formula; case; functional; remark; result
H-covered Si(001)-2×1; reaction H* + H* → H2(g) (recombinative desorption) at neighbouring atoms of two dimers in one row (Ge-H and Ge-H), 2.36 nm² cell; transition-state theory on rev-vdW-DF2//r²SCAN+rVV10; r2SCAN+rVV10 missed its lab check on barriers; "log10 k (k in s⁻¹) at 400 °C 4.1; log10 k (k in s⁻¹) at 600 °C 6.5; log10 k (k in s⁻¹) at 800 °C 7.9; log10 k (k in s⁻¹) at 1000 °C 8.9"
α-cristobalite SiO2(101) with 4.9 Q3 silanols (single Si-OH) per nm²; "reaction O-InMe2* + H2O → O-InMe(OH)* + CH4 (co-reactant's ligand exchange; following O-H* + InMe3 → O-InMe2* + CH4; the grafted In is bonded to one O and one OH of the surface), surface cell area 1.63 nm²"; transition-state theory on ωB97M-V//r²SCAN+rVV10; r2SCAN+rVV10 missed its lab check on barriers; "log10 k_ads→TS (k in s⁻¹) at 300 °C 3.1; log10 k_ads→TS (k in s⁻¹) at 400 °C 4.6"
H/Si(110) surface, H-covered everywhere but the reaction site; reaction GeH3CH3(g) → GeH2CH3* + H* (dissociative adsorption) at two bonded surface atoms (bare Si and bare Si), surface cell area 1.25 nm²; transition-state theory on HSE06-D3(BJ)//r²SCAN+rVV10 with a ωB97M-V cluster correction; r2SCAN+rVV10 missed its lab check on barriers; "log10 k_ads→TS (k in s⁻¹) at 800 °C 10.1; log10 k_ads→TS (k in s⁻¹) at 1000 °C 10.4"
amorphous Si3N4 functionalized with NH2 (4.3/nm²) and NH (4.3/nm²); etch step (*N)3Si(NH2) + HF(g) + H2O(g) → (*N)2SiF(NH2) + *NH + H2O(g) (HF breaking the Si-N back bond, with H2O as the proton's relay), reaction site: Si, initial bonds to N: 1.72, 1.75, 1.77 and 1.77 Å, bond broken: 1.77 Å, cell area: 1.16 nm²; transition-state theory on rev-vdW-DF2//r²SCAN+rVV10; "r2SCAN+rVV10 missed its lab check on barriers; a lower path may exist; its edge-sharing tetrahedra may be unusually reactive; one patch of a glass that a learned potential made; one site of one small amorphous model; the surface is metastable, as it has a lower form"; "log10 of the elementary-step rate constant in s⁻¹ from the adsorbed state at T = 25 °C -15.2; log10 of the elementary-step rate constant in s⁻¹ from the adsorbed state at T = 250 °C -2.9; log10 of the elementary-step rate constant in s⁻¹ from the adsorbed state at T = 600 °C 3.7"